First-principles data

Crystal  Symmetry  Case  Functional  Remark  Result
amorphous Al2O3 with 7.2 OH per nm²  -  reaction C6H5S* + H* → PhSH at a full inhibitor layer of benzenethiol (bound by PhSH + OH* → C6H5S* + H2O; 2.7 per nm²), 1.11 nm² cell  transition-state theory on HSE06-D3(BJ)//r2SCAN+rVV10  r2SCAN+rVV10 missed its lab check on layers' densities and losses; one patch of a glass that a learned potential made; the reference surface relaxed to a lower form; the slab has a lower form  Arrhenius E_a,fwd at 250 °C 0.26 eV; log10 of the forward reaction rate constant in s⁻¹, T = 250 °C 10.6; log k_b (base 10, backward reaction, s⁻¹) at 250 °C 8.8
monoclinic (P21/c) Hf0.5Zr0.5O2 with Y on 12.5% of the cation sites, Ti on 6.25% of the cation sites and compensating vacancies on 3.12% of the O sites  -  stress-free, one quasi-random Hf13Zr13Y4Ti2O62 cell  DFT-r2SCAN  -  mean static dielectric constant at fixed strain 20.1; smallest principal component of the clamped static dielectric tensor 15.9; intermediate principal component of the static permittivity tensor (clamped) 20.3; largest principal static dielectric constant at fixed strain 24.2
vacancy-compensated Lu-doped HfO2 (monoclinic, P21/c) with 18.8% Lu on cation sites and 4.69% vacancies on O sites  -  zero pressure, one Hf26Lu6O61 SQS  r2SCAN+rVV10  not checked against measurements; the polar phase is strongly distorted; a more distorted form of the stress-free polar phase is lower  energy relative to the polar orthorhombic Pca2_1 phase -13.2 meV per formula unit
adsorbed CH3CH(CH3)NCH on Al/Ni-terminated NiAl(110)  -  -  optB88-vdW//rev-vdW-DF2  the same calculation in rev-vdW-DF2 missed its lab check  reaction energy to form it from the gases CH4, NH3 and H2 3.05 eV
zinc-blende GaSb  F-43m  Sn on Ga's site, charge +1, no free-carrier scattering, 1e20 defects/cm³  HSE06 (partly with r2SCAN force constants) + T-matrix and Boltzmann transport  the same calculation in r2SCAN missed its lab check on dopants that give free carriers  phonon thermal conductivity at 300 K with the defect's mass mismatch but unchanged force constants 34.7 W/mK
the reaction HCHO(g) → 1/2 CO2(g) + 1/2 CH4(g)  -  -  optB88-vdW//rev-vdW-DF2  not checked against measurements  reaction energy (electronic) -1.33 eV; reaction Gibbs energy at 200 °C with all gaseous species at partial pressures of 1 bar -1.19 eV; reaction Gibbs energy at 300 °C with all gaseous species at partial pressures of 1 bar -1.17 eV; reaction Gibbs energy at 400 °C with all gaseous species at partial pressures of 1 bar -1.15 eV
amorphous SiO2 with 4.1 OH/nm²  -  reaction [C8H10O2Si]H* + RuO4 → [C8H10O2Si]ORuO2(OH)* at a full inhibitor layer of trimethoxy(phenyl)silane (bound by SiPh(OMe)3 + H* → SiC8H11O2* + CH4O; 2.1 per nm²), less one molecule per cell,, 1.45 nm² surface unit cell, gas-phase pressure of 10 Pa  transition-state theory on optB88-vdW//r2SCAN+rVV10  not checked against measurements; a lower path may exist; one patch of a glass that a learned potential made; the reference layer relaxed to a lower form; the slab has a lower form; with estimated vibrations  log10 of the site-normalized net reaction rate in s⁻¹ at 150 °C, with competing channels neglected -4.4; log10 of the site-normalized net reaction rate in s⁻¹ at 250 °C, with competing channels neglected -3.5; log10 of the site-normalized net reaction rate in s⁻¹ at 350 °C, with competing channels neglected -2.9
titanium mononitride  Fm-3m  Mn_Ti center  PBEsol on r2SCAN geometries  -  Mn site moment, m(Mn) 3.17 Bohr magnetons
third transition state in the aqueous oxidation of the Ga-P bond of Ga(OH)2(H2O)-PH2 (a cluster model of GaP) by Br2  -  3 further explicit waters, etchant at 1 mol/L, multistep oxidation; at this point: Ga-Br forms and P-Br breaks  ωB97M-V/SMD//B3LYP-D4  the vibrations don't confirm a saddle  Wiberg bond order (WBO) of the gallium–phosphorus bond to the leaving group 0.61; IAO partial charge of the central Ga 1.16 e; charge of the departing P atom in the intrinsic atomic orbital basis 0.42 e; Wiberg index of the developing Ga···Br bond 0.22
gas-phase reaction PEt3 → PHEt2 + C2H4  -  -  transition-state theory on ωB97M(2)//PBE0-D3(BJ)  not checked against measurements  log10 of the HPL rate constant k∞ in s⁻¹ at 200 °C -20.8; log10 of the HPL rate constant k∞ in s⁻¹ at 300 °C -14.7; log10 of the HPL rate constant k∞ in s⁻¹ at 400 °C -10.5
titanium monocarbide  Fm-3m  Pt in solid solution, Δμ_i ≤ 0 and vacancy E_f ≥ 0 as the only bounds on the rich limits, no limits from other compounds  optB86b-vdW on r2SCAN geometries  not checked against measurements  activation energy for interstitial diffusion at equilibrium under Ti-rich conditions, referenced to the most stable site 6.39 eV; activation energy for interstitial diffusion at equilibrium under C-rich conditions, referenced to the most stable site 7.25 eV
CH3C(O)NCH* → CH3C(O)NC* + H* on Ru(0001)  -  -  RPBE//rev-vdW-DF2  not checked against measurements  energy of reaction with all species adsorbed separately -0.44 eV